DFT (PBEsol) gives a (110)-oriented slab of AgAuSc (≈7 Å thick, Ag → Pd substitution at the outermost Ag sites) a mean nearest-neighbour distance of 2.760 Å, a vertical height h between the lowest and highest atoms of 5.033 Å and a first-neighbor distance from a substitutional site to the film's host atoms of 2.666 Å. DFT (PBEsol) predicts that the (100) surface of GdCu2Ge2 (I4/mmm) (4.0 Å film) has a mean nearest-neighbour distance of 2.501 Å, a z_max − z_min of the slab's atomic positions of 2.486 Å and a minimum distance between any two atoms of 2.392 Å. r2SCAN meta-GGA predicts that the GaPt2Zr2 (010) surface (#15) (5.6 Å thick film) has a mean nearest-neighbour distance of 2.625 Å, a z_max − z_min of the slab's atomic positions of 3.948 Å and a minimum distance between any two atoms of 2.525 Å. r2SCAN meta-GGA gives the Zn3Ni4Ge (100) surface (#139) (9.6 Å thick film) a mean nearest-neighbour distance of 2.424 Å, a z_max − z_min of the slab's atomic positions of 8.207 Å and a minimum distance between any two atoms of 2.319 Å. DFT (PBEsol) gives a (10-11)-oriented slab of BiFr2F6 (~8 Å thick, indexed on the ordered crystal's axes, outermost F replaced by Br) a mean nearest-neighbour distance of 2.520 Å, a vertical height h between the lowest and highest atoms of 8.901 Å and a first-neighbor distance from a substitutional site to the film's host atoms of 3.037 Å. r2SCAN meta-GGA gives the Co6Ti7 (10-11) surface (#166) (8.3 Å thick film) a mean nearest-neighbour distance of 2.401 Å, a z_max − z_min of the slab's atomic positions of 7.589 Å and a minimum distance between any two atoms of 2.344 Å. DFT (PBEsol) gives a (10-10)-oriented slab of AlGa2Pd2 (~11 Å thick, indexed on the ordered crystal's axes, outermost Ga replaced by Zn) a mean nearest-neighbour distance of 2.500 Å, a vertical height h between the lowest and highest atoms of 9.534 Å and a first-neighbor distance from a substitutional site to the film's host atoms of 2.515 Å. r2SCAN meta-GGA predicts that the Ag4Sc (110) surface (#87) (9.2 Å thick film) has a mean nearest-neighbour distance of 2.878 Å, a z_max − z_min of the slab's atomic positions of 8.303 Å and a minimum distance between any two atoms of 2.861 Å. HSE06 hybrid DFT predicts that the MgCaS2 (001) surface (#63) (13.7 Å thick film) has a mean nearest-neighbour distance of 2.538 Å, a z_max − z_min of the slab's atomic positions of 11.19 Å and a minimum distance between any two atoms of 2.417 Å. HSE06 hybrid DFT gives the HgCdBeTe3 (010) surface (#8) (8.7 Å thick film) a mean nearest-neighbour distance of 2.536 Å, a z_max − z_min of the slab's atomic positions of 7.111 Å and a minimum distance between any two atoms of 2.373 Å. r2SCAN meta-GGA predicts that the (110) surface of LaScZn2 (P4/mmm) (4.9 Å film) has a mean nearest-neighbour distance of 2.814 Å, a z_max − z_min of the slab's atomic positions of 2.716 Å and a minimum distance between any two atoms of 2.698 Å. r2SCAN meta-GGA gives the (11-20) surface of Ba2AgCu (R3m) (9.2 Å film) a mean nearest-neighbour distance of 2.952 Å, a z_max − z_min of the slab's atomic positions of 6.884 Å and a minimum distance between any two atoms of 2.591 Å. r2SCAN meta-GGA predicts that the Mo3Nb2Ta (010) surface (#38) (9.6 Å thick film) has a mean nearest-neighbour distance of 2.604 Å, a z_max − z_min of the slab's atomic positions of 8.074 Å and a minimum distance between any two atoms of 2.405 Å. DFT (PBEsol) gives a (100)-oriented slab of CuSrO2 (≈9 Å thick, Cu → Ni substitution at the outermost Cu sites) a mean nearest-neighbour distance of 1.995 Å, a vertical height h between the lowest and highest atoms of 7.354 Å and a first-neighbor distance from a substitutional site to the film's host atoms of 1.820 Å. r2SCAN meta-GGA predicts that the (110) surface of Hf4TiN5 (I4/m) (5.0 Å film) has a mean nearest-neighbour distance of 2.118 Å, a z_max − z_min of the slab's atomic positions of 3.902 Å and a minimum distance between any two atoms of 2.099 Å. HSE06 hybrid DFT predicts that the KICl2 (001) surface (#15) (8.7 Å thick film) has a mean nearest-neighbour distance of 2.689 Å, a z_max − z_min of the slab's atomic positions of 6.519 Å and a minimum distance between any two atoms of 2.509 Å. HSE06 hybrid DFT gives the (11-20) surface of RbLiSnCl6 (P312) (6.5 Å film) a mean nearest-neighbour distance of 2.476 Å, a z_max − z_min of the slab's atomic positions of 7.440 Å and a minimum distance between any two atoms of 2.342 Å. r2SCAN meta-GGA predicts that the (110) surface of La5As4S (I4/mmm) (12.1 Å film) has a mean nearest-neighbour distance of 2.991 Å, a z_max − z_min of the slab's atomic positions of 9.305 Å and a minimum distance between any two atoms of 2.856 Å. r2SCAN meta-GGA predicts that the Nb3Si2 (101) surface (#127) (10.8 Å thick film) has a mean nearest-neighbour distance of 2.518 Å, a z_max − z_min of the slab's atomic positions of 10.15 Å and a minimum distance between any two atoms of 2.380 Å. r2SCAN meta-GGA gives the (100) surface of Y4AsTe3 (I4/mmm) (15.0 Å film) a mean nearest-neighbour distance of 2.929 Å, a z_max − z_min of the slab's atomic positions of 12.82 Å and a minimum distance between any two atoms of 2.791 Å. r2SCAN meta-GGA predicts that the La4BBrCl4 (010) surface (#12) (8.2 Å thick film) has a mean nearest-neighbour distance of 2.709 Å, a z_max − z_min of the slab's atomic positions of 6.822 Å and a minimum distance between any two atoms of 2.416 Å. DFT (PBEsol) predicts that the Cu3Au-type Pt3V (311) surface (5.8 Å thick film) has a mean nearest-neighbour distance of 2.535 Å, a z_max − z_min of the slab's atomic positions of 4.473 Å and a minimum distance between any two atoms of 2.361 Å. r2SCAN meta-GGA predicts that the CuZr8 (100) surface (#139) (9.5 Å thick film) has a mean nearest-neighbour distance of 2.937 Å, a z_max − z_min of the slab's atomic positions of 7.664 Å and a minimum distance between any two atoms of 2.654 Å. r2SCAN meta-GGA gives the In2AgNi (010) surface (#44) (10.8 Å thick film) a mean nearest-neighbour distance of 2.638 Å, a z_max − z_min of the slab's atomic positions of 9.015 Å and a minimum distance between any two atoms of 2.565 Å.